crystal, symmetry, system, functional, mean lattice thermal conductivity at 300 K by the Boltzmann equation in a learned potential [W/(m K)], lattice thermal conductivity in its best direction at 300 K by the Boltzmann equation in a learned potential [W/(m K)], lattice thermal conductivity in its worst direction at 300 K by the Boltzmann equation in a learned potential [W/(m K)], ratio of the best direction's lattice thermal conductivity to the worst's at 300 K by the Boltzmann equation in a learned potential, mean lattice thermal conductivity with one isotope of each element at 300 K by the Boltzmann equation in a learned potential [W/(m K)], "mean width of the phonons, as a share of their frequency, at 300 K by the Boltzmann equation in a learned potential [%]"
Li2Pd2O3, Imm2, temperature: 300, "Boltzmann equation in PET-MAD, on a structure that the potential relaxed and DFT didn't", 12.26, 25.62, 4.77, 5.37, 12.61, 2.2
CuNbS2, R3m, temperature: 300, "Boltzmann equation in PET-MAD, on a structure that the potential relaxed and DFT didn't", 5.04, 5.04, 5.04, 1.00, 5.06, 4.8
Be4Pd2Se3S3, P-4m2, temperature: 300, "Boltzmann equation in PET-MAD, on a structure that the potential relaxed and DFT didn't", 15.13, 20.54, 4.30, 4.78, 16.30, 0.5
TiNiSi, F-43m, temperature: 300, "Boltzmann equation in PET-MAD, on a structure that the potential relaxed and DFT didn't", 38.31, 38.31, 38.31, 1.00, 43.68, 0.3